When an O atom (bonded to H and C, and to Zn of the surface; donating an H bond to O) of intact adsorbed EtOH on bare a-InGaZnO$_4$ (coverage 0.86 × 10¹⁴ cm⁻²) is calculated with r2SCAN ΔSCF on r2SCAN+rVV10 geometries (remark: not checked against measurements; one small patch, and a learned potential made the glass), the core-level O 1s binding-energy shift (relative to O bonded to H and C in gaseous EtOH) is 0.14 eV, the initial-state part of the O 1s shift (relative to O bonded to H and C in gaseous EtOH) is 2.23 eV and the final-state (screening) part of the O 1s shift (relative to O bonded to H and C in gaseous EtOH) is -2.09 eV.